Simulation summary

Si on Ga's site with added H near the interface of Al2O3 on Al0.25Ga0.75N(0001), in the Al0.25Ga0.75N, 3.4 Å away from interface 1 with Al2O3, gallium face (0001); HSE (remark: one site in one model; shallow levels aren't counted; the passivant doesn't stay bonded at the defect); stable defect charge at E_F − E_V = 0, with E_V that of Al0.25Ga0.75N 2 e; stable defect charge state at E_F = E_C of Al0.25Ga0.75N 0.00 e
Ga_Si near the Si3N4/Al0.25Ga0.75N polar-face interfaces, interface 1, a-Si3N4 on the metal face of Al0.25Ga0.75N(0001), 1.7 Å into the Si3N4, site coordinated by 4 N; r²SCAN (remark: one site in one model; shallow levels aren't counted); stable defect charge at E_F − E_V = 0, with E_V that of Al0.25Ga0.75N 0.00 e; stable defect charge state at E_F = E_C of Al0.25Ga0.75N -1 e